Within DFT-r2SCAN, Ba6InSi2 (Immm) is found to have a states at the Fermi level of 0.21 per eV per atom.
intermetallic Ti$_6$Mn$_5$In (Immm, no. 71) was studied in DFT-r2SCAN, where its states at the Fermi level equals 0.94 per eV per atom.